Computed values

We ran optB88-vdW//r2SCAN+rVV10 on the reaction aniline → NHPh* + H* (by N-H scission, opening one of the surface's Si-O bonds) on methylated a-SiO2 slab modeling SiOCH, bearing 2.8 Si-CH3 groups and 1.4 OH groups per nm² (1.45 nm² cell) (remark: r2SCAN+rVV10 missed its lab check on barriers; one patch of a glass that a learned potential made; the slab may have a lower form) and found that its activation barrier (from the adsorbed state) is 1.60 eV and its transition-state energy (relative to the separated reactants) is 0.48 eV.